DFT results

Within DFT-r2SCAN, Cd4Al6O12Te (I-43m) is found to have a band gap's slope at 300 K (by thermal expansion) of -0.02 meV/K, a band gap's zero point shift (by thermal expansion) of -33 meV and a band gap's shift at 300 K (by thermal expansion) of -31 meV.
Within DFT-r2SCAN, MgZn$_2$Te$_3$ (Cc, no. 9) is found to have a band gap's slope at 300 K of -0.57 meV/K, a band gap's zero point shift of -79 meV, a band gap's shift at 300 K of -208 meV, a band gap's change from 0 to 300 K of -129 meV and a mean electronic permittivity of 6.70.
ordered Ga$_{0.125}$Al$_{0.875}$N (Cm, no. 8) was studied in DFT-r2SCAN, where its band gap's slope at 300 K equals -0.50 meV/K, its band gap's zero point shift equals -428 meV, its band gap's shift at 300 K equals -495 meV, its band gap's change from 0 to 300 K equals -67 meV and its mean electronic permittivity equals 4.30.
Within DFT-r2SCAN, ordered Ga$_{0.875}$Al$_{0.125}$P (F$\bar{4}$3m, no. 216) is found to have a band gap's slope at 300 K (by vibrations at a fixed lattice) of -0.31 meV/K, a band gap's zero point shift (by vibrations at a fixed lattice) of -73 meV and a band gap's shift at 300 K (by vibrations at a fixed lattice) of -133 meV.